Task: estimate the DFT (PBEsol) result for Ag2 Cu1 Fe1 (space group P4/mmm, #123).
Answer: E_form 0.3 eV/atom